Calculated properties

Task: estimate the r2SCAN+rVV10 result for Na2ZnPo2 (Ibam).
Answer: formation energy -0.68 eV/atom

Task: estimate the r2SCAN+rVV10 result for U$_{2}$TeSe$_{2}$ (Pnma, #62).
Answer: density 9.19 g/cm³, energy above competing phases 1 meV/atom, cohesive energy 5.45 eV/atom and states at Fermi level 0.32 per eV per atom

Q: What does PBE give for Mn$_{3}$Co$_{3}$SiAs$_{2}$ (P$\bar{6}$2m, #189)?
A: The density is 7.64 g/cm³, the energy above competing phases is 12 meV/atom, the cohesive energy is 4.46 eV/atom and the states at Fermi level is 0.71 per eV per atom.

Q: What does rev-vdW-DF2 give for Pd2S3Cl (C2/m)?
A: The density is 4.83 g/cm³ and the energy above competing phases is 30 meV/atom.

Q: What does r2SCAN+rVV10 give for PtBr4 (C2/c)?
A: The theoretical band gap is 1.07 eV.

Q: What does PBE give for CuAlF$_{6}$ (P2$_{1}$/c, #14)?
A: The largest atomic moment is 0.96 μB, the magnetisation is 0.00 T and the lead of parallel spins over the best other order is -145 meV per magnetic atom.

Task: estimate the r2SCAN result for AgGaI$_{4}$ (I$\bar{4}$, #82).
Answer: volume 41.2 Å³/atom

Q: What does r2SCAN give for NaIr(SO$_{4}$)$_{2}$ (C2/m, #12)?
A: The theoretical band gap is 2.27 eV.